Computed values

TaNb7 intermetallic in I4/mmm
functional: DFT (r2SCAN)
volume: 18.0 Å³ per atom

VPt8 intermetallic in I4/mmm
functional: MACE-MPA-0 (machine-learned potential)
shear modulus (Hill average): 81.32 GPa
Young's modulus (Hill average): 221.4 GPa
elastic constant C11: 379.0 GPa
elastic constant C12: 191.8 GPa
elastic constant C13: 230.5 GPa
elastic constant C33: 336.3 GPa

TiTe3 in P21/m
functional: PBEsol+DMFT
largest lasting moment of a d shell in the paramagnet: 0.038 μB
largest instantaneous moment of a d shell: 1.584 μB
mass enhancement of the quasiparticles: 1.069

Ga6Te3SeS2 in Cm, Al substituting for Ga (AlGa) (site 4 of 6), 1 out of 18
functional: rVV10
substitution energy: -0.15 eV